{"formula": "Pt3Cd", "sg": "Pm-3m, cubic", "case": "neutral vacant cadmium site (Va_Cd), 32-atom host supercell", "xc": "r2SCAN meta-GGA", "average outward breathing displacement of the defect's nearest neighbours [angstrom]": -0.072, "displacement d_max of the most displaced host atom [angstrom]": 0.072}
{"formula": "HfTa2ZrSi4", "sg": "Pmm2, orthorhombic", "case": "neutral vacant hafnium site (Va_Hf), 32-atom host supercell", "xc": "r2SCAN meta-GGA", "average outward breathing displacement of the defect's nearest neighbours [angstrom]": -0.065, "displacement d_max of the most displaced host atom [angstrom]": 0.247}
{"formula": "Ge3Si3N8", "sg": "C2, monoclinic", "case": "neutral vacant nitrogen site (Va_N) (site 2 of 4), 28-atom host supercell", "xc": "DFT (PBE)", "average outward breathing displacement of the defect's nearest neighbours [angstrom]": -0.089, "displacement d_max of the most displaced host atom [angstrom]": 0.234}
{"formula": "rutile (TiO2)", "case": "neutral vacant titanium site (Va_Ti), 24-atom host supercell", "xc": "r2SCAN meta-GGA", "average outward breathing displacement of the defect's nearest neighbours [angstrom]": 0.159, "displacement d_max of the most displaced host atom [angstrom]": 0.488}
{"formula": "Na2SeO3", "sg": "P321, trigonal", "case": "neutral vacant sodium site (Va_Na) (site 2 of 3), 36-atom host supercell", "xc": "DFT (PBEsol)", "average outward breathing displacement of the defect's nearest neighbours [angstrom]": 0.165, "displacement d_max of the most displaced host atom [angstrom]": 0.195}
{"formula": "Rb2SbCl6", "sg": "Fm-3m, cubic", "case": "neutral vacant chlorine site (Va_Cl), 36-atom host supercell", "xc": "r2SCAN meta-GGA", "average outward breathing displacement of the defect's nearest neighbours [angstrom]": -0.250, "displacement d_max of the most displaced host atom [angstrom]": 0.326}
{"formula": "ReNCl4", "sg": "I4, tetragonal", "case": "neutral chlorine-on-nitrogen antisite defect (Cl_N), 24-atom host supercell", "xc": "rev-vdW-DF2", "average outward breathing displacement of the defect's nearest neighbours [angstrom]": 0.492, "displacement d_max of the most displaced host atom [angstrom]": 0.589}
{"formula": "ScZr2C3", "sg": "I4/mmm", "case": "neutral C vacancy (next to 4 Sc and 2 Zr), 30-atom cell", "xc": "DFT-LDA", "average outward breathing displacement of the defect's nearest neighbours [angstrom]": 0.133, "displacement d_max of the most displaced host atom [angstrom]": 0.145}
{"formula": "Ta2CoNiSi2", "sg": "R3m, rhombohedral", "case": "neutral nickel-on-silicon antisite defect (Ni_Si) (next to 3 Co and 1 Ni), 24-atom host supercell", "xc": "DFT (PBEsol)", "average outward breathing displacement of the defect's nearest neighbours [angstrom]": 0.092, "displacement d_max of the most displaced host atom [angstrom]": 0.096}
{"formula": "Ti6CN5", "sg": "P2/m, monoclinic", "case": "neutral vacant titanium site (Va_Ti) (site 3 of 4), 24-atom host supercell", "xc": "DFT (PBEsol)", "average outward breathing displacement of the defect's nearest neighbours [angstrom]": 0.060, "displacement d_max of the most displaced host atom [angstrom]": 0.084}
{"formula": "beta-GaS", "case": "neutral vacant sulfur site (Va_S), 32-atom supercell at +0.8% (0001) epitaxial strain", "xc": "PBE+D3(BJ)", "average outward breathing displacement of the defect's nearest neighbours [angstrom]": -0.176, "displacement d_max of the most displaced host atom [angstrom]": 0.179}
{"formula": "B4SbP3", "sg": "P-43m, cubic", "case": "neutral phosphorus-on-boron antisite defect (P_B), 32-atom host supercell", "xc": "DFT (PBE)", "average outward breathing displacement of the defect's nearest neighbours [angstrom]": 0.262, "displacement d_max of the most displaced host atom [angstrom]": 0.308}
{"formula": "TaSi3C4", "sg": "P3m1, trigonal", "case": "neutral vacant carbon site (Va_C) (site 1 of 4), 32-atom host supercell", "xc": "DFT (PBEsol)", "average outward breathing displacement of the defect's nearest neighbours [angstrom]": -0.176, "displacement d_max of the most displaced host atom [angstrom]": 0.204}
{"formula": "Ta3WMo2", "sg": "Amm2", "case": "neutral Ta vacancy (next to 2 Mo, 4 Ta and 2 W), 36-atom cell", "xc": "r2SCAN meta-GGA", "average outward breathing displacement of the defect's nearest neighbours [angstrom]": -0.074, "displacement d_max of the most displaced host atom [angstrom]": 0.107}
{"formula": "Mg4ZnO5", "sg": "R-3m", "case": "neutral Zn-on-Mg antisite (site 2 of 2), 40-atom cell", "xc": "r2SCAN meta-GGA", "average outward breathing displacement of the defect's nearest neighbours [angstrom]": 0.028, "displacement d_max of the most displaced host atom [angstrom]": 0.028}
{"formula": "Cu3Se2", "sg": "Cm", "case": "neutral Cu vacancy (7-fold site), 30-atom cell", "xc": "DFT (PBEsol)", "average outward breathing displacement of the defect's nearest neighbours [angstrom]": -0.062, "displacement d_max of the most displaced host atom [angstrom]": 0.103}
{"formula": "Rh3Pb2Se2", "sg": "R-3m", "case": "neutral Rh-on-Pb antisite (8-fold site), 28-atom cell", "xc": "r2SCAN meta-GGA", "average outward breathing displacement of the defect's nearest neighbours [angstrom]": -0.060, "displacement d_max of the most displaced host atom [angstrom]": 0.184}
{"formula": "WMoSSe3", "sg": "P3m1, trigonal", "case": "neutral sulfur-on-selenium antisite defect (S_Se) (site 3 of 3), 24-atom host supercell", "xc": "rev-vdW-DF2", "average outward breathing displacement of the defect's nearest neighbours [angstrom]": -0.024, "displacement d_max of the most displaced host atom [angstrom]": 0.024}
{"formula": "ScInGa2O6", "sg": "R3, rhombohedral", "case": "neutral vacant oxygen site (Va_O) (site 2 of 2), 40-atom host supercell", "xc": "DFT (PBEsol)", "average outward breathing displacement of the defect's nearest neighbours [angstrom]": -0.070, "displacement d_max of the most displaced host atom [angstrom]": 0.528}
{"formula": "Ta2TiC3", "sg": "Immm", "case": "neutral Ti-on-Ta antisite, 30-atom cell", "xc": "r2SCAN meta-GGA", "average outward breathing displacement of the defect's nearest neighbours [angstrom]": -0.012, "displacement d_max of the most displaced host atom [angstrom]": 0.021}
{"formula": "CaMn2Sb2", "sg": "P-3m1, trigonal", "case": "neutral vacant antimony site (Va_Sb), biaxial ε_∥ = -2.4%, (0001) plane in the ordered lattice's basis, cell size 30 atoms", "xc": "DFT (PBEsol)", "average outward breathing displacement of the defect's nearest neighbours [angstrom]": -0.414, "displacement d_max of the most displaced host atom [angstrom]": 0.480}
{"formula": "A15 Nb3Pt", "sg": "Pm-3n, cubic", "case": "neutral niobium-on-platinum antisite defect (Nb_Pt), 32-atom host supercell", "xc": "DFT (PBEsol)", "average outward breathing displacement of the defect's nearest neighbours [angstrom]": 0.011, "displacement d_max of the most displaced host atom [angstrom]": 0.015}
{"formula": "WMo", "sg": "Cmme, orthorhombic", "case": "neutral tungsten-on-molybdenum antisite defect (W_Mo), 36-atom host supercell", "xc": "DFT (PBEsol)", "average outward breathing displacement of the defect's nearest neighbours [angstrom]": 0.002, "displacement d_max of the most displaced host atom [angstrom]": 0.003}
{"formula": "Pb6S5Se", "sg": "P-3m1, trigonal", "case": "neutral vacant sulfur site (Va_S) (site 3 of 3), 36-atom host supercell", "xc": "DFT (PBEsol)", "average outward breathing displacement of the defect's nearest neighbours [angstrom]": -0.068, "displacement d_max of the most displaced host atom [angstrom]": 0.080}
{"formula": "cubic Li3Bi", "sg": "Fm-3m, cubic", "case": "neutral vacant bismuth site (Va_Bi), 32-atom host supercell", "xc": "DFT (PBE)", "average outward breathing displacement of the defect's nearest neighbours [angstrom]": -0.091, "displacement d_max of the most displaced host atom [angstrom]": 0.185}
{"formula": "SnC", "sg": "P6_3mc, hexagonal", "case": "neutral vacant carbon site (Va_C) (site 1 of 2), 32-atom host supercell", "xc": "DFT (PBEsol)", "average outward breathing displacement of the defect's nearest neighbours [angstrom]": -0.064, "displacement d_max of the most displaced host atom [angstrom]": 0.107}
{"formula": "WSiC2", "sg": "P63mc", "case": "neutral Si vacancy, 32-atom cell", "xc": "DFT (PBEsol)", "average outward breathing displacement of the defect's nearest neighbours [angstrom]": 0.253, "displacement d_max of the most displaced host atom [angstrom]": 0.394}
{"formula": "WNbSe2Te2", "sg": "P3m1, trigonal", "case": "neutral vacant tellurium site (Va_Te) (next to 3 Nb), 24-atom host supercell", "xc": "PBE+D3(BJ)", "average outward breathing displacement of the defect's nearest neighbours [angstrom]": 0.166, "displacement d_max of the most displaced host atom [angstrom]": 0.333}
{"formula": "Mo2GaC MAX phase", "case": "neutral molybdenum-on-gallium antisite defect (Mo_Ga), 32-atom host supercell", "xc": "r2SCAN meta-GGA", "average outward breathing displacement of the defect's nearest neighbours [angstrom]": 0.008, "displacement d_max of the most displaced host atom [angstrom]": 0.041}
{"formula": "alpha-LiIO3", "case": "neutral lithium-on-iodine antisite defect (Li_I), 30-atom host supercell", "xc": "DFT (PBE)", "average outward breathing displacement of the defect's nearest neighbours [angstrom]": 0.338, "displacement d_max of the most displaced host atom [angstrom]": 0.872}
{"formula": "theta-CuGa2", "sg": "P4/mmm", "case": "neutral Ga vacancy, 24-atom cell", "xc": "r2SCAN meta-GGA", "average outward breathing displacement of the defect's nearest neighbours [angstrom]": -0.048, "displacement d_max of the most displaced host atom [angstrom]": 0.121}
{"formula": "Cu3In2GaSe6", "sg": "P-4m2, tetragonal", "case": "neutral indium-on-copper antisite defect (In_Cu) (site 2 of 2), 24-atom host supercell", "xc": "DFT (PBEsol)", "average outward breathing displacement of the defect's nearest neighbours [angstrom]": 0.325, "displacement d_max of the most displaced host atom [angstrom]": 0.342}